formula; case; theory; remark; BE(C 1s) relative to the Fermi edge with single-line experimental calibration [eV]
Mo(110), with half a layer of O in threefold hollows (2×1); "C atom (in C4H10Ga; bonded to 2 H, C and Ga; one of 2 alike) of reacted GaEt3 (split into C4H10Ga (on O) and C2H5 (on Mo)), coverage 0.89 per nm²"; RPBE ΔSCF on r2SCAN+rVV10 geometries; "its lab check passed, but had no case like this; other products may be lower"; 284.07